DFT results

- unpassivated germanium (100) in the p(2×2) tilted-dimer structure, surface Ge atom (bonded to 3 Ge, and to N of the adsorbate; 0.5 Å below the adsorbate-free surface's top heavy atom) beside intact adsorbed SiMe3(NMe2), areal coverage of 0.78 per square nanometer: PBEsol ΔSCF on r2SCAN+rVV10 geometries (remark: its lab check passed, but had no case like this; a 3p hole stands in for the 3d one) germanium 3d5/2 ionisation energy referred to the adsorbate-free surface's vacuum level after calibration against a single measured line 34.14 eV, XPS chemical shift of Ge 3d5/2 from the substrate component 0.32 eV